{"compound": "Si–N bond cleavage by aqueous OH⁻ in the silicon nitride cluster model SiF3-NHSiH3", "system": "2 additional explicit water molecules, 1 M etchant, associative mechanism", "method": "DLPNO-CCSD(T)/CBS//B3LYP-D4 plus ωB97M-V/SMD solvation", "remark": "this method missed its lab check; the change with temperature is unreliable; ωB97M-V's Si-N barriers are far below those from measured etch rates", "log10(k_Eyring/s⁻¹) per bond at 80 °C with 1 mol/L etchant": 3.3}
{"compound": "the aqueous cleavage of the Ge-Ge bond of GeH(OH)2-GeH3 (a cluster model of germanium) by water (helped by NH3)", "system": "3 further explicit waters, etchant at 1 mol/L, associative path", "method": "ωB97M-V/C-PCM//B3LYP-D4", "remark": "this method missed its lab check; the change with temperature is unreliable; ωB97M-V's barriers for Ge and SiGe are far above those from measured etch rates", "log10(k_Eyring/s⁻¹) per bond at 80 °C with 1 mol/L etchant": -3.3}
{"compound": "the aqueous cleavage of the Si-N bond of Si(OH)3-NHSiH3 (a cluster model of silicon nitride) by H3PO4", "system": "4 further explicit waters, etchant at 1 mol/L, associative path", "method": "ωB97M-V/C-PCM//B3LYP-D4", "remark": "this method missed its lab check; the change with temperature is unreliable; ωB97M-V's Si-N barriers are far below those from measured etch rates", "log10(k_Eyring/s⁻¹) per bond at 80 °C with 1 mol/L etchant": 5.7, "log10(k_Eyring/s⁻¹) per bond at 160 °C with 1 mol/L etchant": 5.1}
{"compound": "aqueous-phase reaction of HF2⁻ with the hydrogen-terminated Si9 cluster of Si(100) that cleaves the SiH-Si bond under the surface dimer", "system": "3 additional explicit water molecules, 1 M etchant, associative mechanism", "method": "r²SCAN-D4/SMD//B3LYP-D4", "remark": "this method missed its lab check; the change with temperature is unreliable", "log10(k_Eyring/s⁻¹) per bond at 80 °C with 1 mol/L etchant": -4.3}
{"compound": "HF-mediated splitting of the Ga–O bond in the Ga(OH)2(H2O)-OSi(OH)3 cluster model of gallium silicate in aqueous media", "system": "extra explicit waters: 3, etchant: 1 M, path: new group binds to the metal first", "method": "r²SCAN-D4/SMD//B3LYP-D4", "remark": "this method missed its lab check; the change with temperature is unreliable; the metal has fewer neighbors than in many solids, so may react far more easily than its film; the metal may hold too few waters; ωB97M-V's barriers on metals are below measured ones; forms with a further bridge, which can be much lower, were left out", "log10(k_Eyring/s⁻¹) per bond at 80 °C with 1 mol/L etchant": 8.3}
{"compound": "HF2⁻-induced splitting of SiH2(GeH3)-OH (SiGe model cluster) at its Si–O bond under aqueous conditions", "system": "3 additional explicit water molecules, 1 M etchant, associative mechanism", "method": "ωB97M-V/C-PCM//B3LYP-D4", "remark": "this method missed its lab check; the change with temperature is unreliable; rough, as its top isn't a saddle", "log10(k_Eyring/s⁻¹) per bond at 80 °C with 1 mol/L etchant": 3.3}
{"compound": "breaking of the Si-O bond by H2O attack on Si(CH3)(OH)2-OSiH3 (a molecular model of low-k organosilicate) in aqueous media", "system": "no explicit water beyond the model, etchant concentration 1 mol·L⁻¹, associative mechanism", "method": "r²SCAN-D4/SMD//B3LYP-D4", "remark": "this method missed its lab check; the change with temperature is unreliable", "base-10 logarithm of the per-bond Eyring rate (s⁻¹) in neat water at 80 °C": -9.3, "base-10 logarithm of the per-bond Eyring rate (s⁻¹) in neat water at 160 °C": -6.1}
{"compound": "aqueous NH3-assisted H2O2 oxidation of the Si-H bond of Si(GeH3)3-H, a cluster model for SiGe", "system": "+3 explicit H2O, [preassociated etchant] = 1 M, stepwise oxidation", "method": "r²SCAN-D4/SMD//B3LYP-D4", "remark": "this method missed its lab check; the change with temperature is unreliable", "lg(k/s⁻¹) per bond from Eyring theory at 80 °C and c(preassociated etchant) = 1 mol/L": 1.3}
{"compound": "Hf-O bond breaking by H2O in the water-solvated Hf(OH)3-OHf(OH)3 cluster model of HfO2", "system": "model with 2 extra explicit waters, bond hydrolysis in pure water", "method": "r²SCAN-D4/SMD//B3LYP-D4", "remark": "this method missed its lab check; the change with temperature is unreliable; the metal has fewer neighbors than in many solids, so may react far more easily than its film; the metal may hold too few waters; ωB97M-V's barriers on metals are below measured ones; forms with a further bridge, which can be much lower, were left out", "base-10 logarithm of the per-bond Eyring rate (s⁻¹) in neat water at 80 °C": 5.9, "base-10 logarithm of the per-bond Eyring rate (s⁻¹) in neat water at 160 °C": 7.2}
{"compound": "the aqueous cleavage of the Si-O bond of Si(OH)2-O in the ring Si(OH)2O(SiH2O)2 (a cluster model of strained SiO2) by water (helped by NH3)", "system": "3 further explicit waters, etchant at 1 mol/L, associative path", "method": "ωB97M-V/C-PCM//B3LYP-D4", "remark": "this method missed its lab check; the change with temperature is unreliable", "log10(k_Eyring/s⁻¹) per bond at 80 °C with 1 mol/L etchant": 2.8}
{"compound": "hydrolytic Si-O bond scission of Si(OH)3-OPO(OH)2 (PSG cluster) in water, assisted by H3PO4", "system": "3 additional explicit water molecules, 1 M etchant, associative mechanism", "method": "ωB97M-V/C-PCM//B3LYP-D4", "remark": "this method missed its lab check; the change with temperature is unreliable", "log10(k_Eyring/s⁻¹) per bond at 80 °C with 1 mol/L etchant": 4.0}
{"compound": "aqueous-phase scission of the indium–oxygen bond in InF2(H2O)-OIn(OH)2(H2O) (a molecular model for In2O3) by HCl", "system": "extra explicit H2O: 3, etchant: 1 mol/L, preassociated, pathway: metal binds incoming ligand first", "method": "r²SCAN-D4/SMD//B3LYP-D4", "remark": "this method missed its lab check; the change with temperature is unreliable; the metal has fewer neighbors than in many solids, so may react far more easily than its film; the metal may hold too few waters; ωB97M-V's barriers on metals are below measured ones; forms with a further bridge, which can be much lower, were left out", "lg(k/s⁻¹) per bond from Eyring theory at 80 °C and c(preassociated etchant) = 1 mol/L": 7.6}